Rb3SbF6 in R3, rhombohedral / HSE / calculated band gap Eg: 5.71 eV
C2HCl5 in Pnma, orthorhombic, +1.6% [001] uniaxial strain / SCAN0 / calculated band gap Eg: 7.19 eV
PdNiCuSb in Pmmm / GGA-PBEsol / calculated band gap Eg: 0.00 eV
MnFeGe in Pmmn, orthorhombic, biaxially strained by +0.8% in the (001) plane / SCAN+rVV10 / calculated band gap Eg: 0.00 eV